crystal; space group; system; theory; remark; result
PtNiSi2; Pmn2_1; (010) surface, 16.2 Å slab; DFT-PBE; -; N(EF) 0.438 states/eV per atom
GeSi5; Imm2; neutral Ge vacancy, 30-atom cell, Si-rich; PET-MAD-S 1.6 (machine-learned potential); -; defect formation enthalpy ΔHf 4.0 eV
ordered Hf0.5Zr0.5MoW; Imm2; -; SevenNet-0 (machine-learned potential); -; E_form -0.3 eV per atom
CoNi2Si6; I4/mmm; (100) surface, 5.7 Å film; DFT (LDA); -; electron work function 5.2 eV
BiSbSeTe2; P2/m; sheet, thickness of 3 layers; PBE+D3(BJ); -; ionisation energy 4.8 eV
HfZrSi2O8; I-4; B substituting for Si (site 1 of 2), 1 in 4; DFT-PBE; -; substitution energy 4.0 eV
TiHf3NbC5; Cm; neutral titanium on the hafnium site (site 1 of 3), 30-atom supercell, referenced to the pure elements; DFT-PBEsol; -; defect formation enthalpy ΔHf 0.4 eV
TiSiGe; Fdd2; (100) surface, 4.9 Å slab; DFT-PBEsol; -; "mean nearest-neighbor separation 2.353 Å; film thickness t from the outermost nuclear positions 3.250 Å; smallest interatomic separation 2.284 Å"
MoSi3C4; P3m1; neutral carbon monovacancy (site 3 of 4), 32-atom supercell, referenced to the pure elements; rev-vdW-DF2; doubtful: it includes the strain energy of another functional's geometry; defect formation enthalpy ΔHf 1.5 eV
Hf3WO8; P1; -; DFT-PBEsol; -; calculated energy gap 0.0 eV
BiSbTe3; R3m; -; PBE+D3(BJ); -; "length of lattice vector a 4.322 Å; c-axis lattice parameter 29.97 Å; mass density 7.330 g/cc; mean nearest-neighbor separation 3.058 Å; average interlayer distance d 9.991 Å"
PtSSe; -; sheet; DFT-PBE; doubtful; ionisation energy 6.1 eV